DFT results

At the a mean-field microkinetic model on optB88-vdW//rev-vdW-DF2 (worse than guessing on published processes) level, Mo thermal ALD on Mo(110) (precursor: Mo(allyl)Cp(CO)2, reactant: O2) (doses: 10 Pa for 2 s then 100 Pa for 10 s, with 5 s purges) (remark: this model missed its lab check; the precursor already loosens a ligand as it lands; the model has no sink for the precursor's carbon, so any that stays limits growth; saturation is unsure, as dense layers rebuild the surface; self-limited growth, with solid MoO2 favoured) shows a net growth per cycle of molybdenum at a deposition temperature of 300 °C of 1.3 atoms/nm².